First-principles data

r2SCAN+rVV10 run on potassium lanthanum telluride KLa2Te3 in P63/mmc, No. 194 finished: volume = 36.7 Å³/atom
r²SCAN run on intermetallic ScPt4 in P4/m, No. 83 finished: bulk modulus = 228 GPa
r²SCAN run on Sr5Ir2O9 in P321 finished: volume = 14.4 Å³/atom
r2SCAN+D4 run on zirconium niobium telluride ZrNbTe4 in Cmcm, No. 63 finished: formation energy = -0.75 eV/atom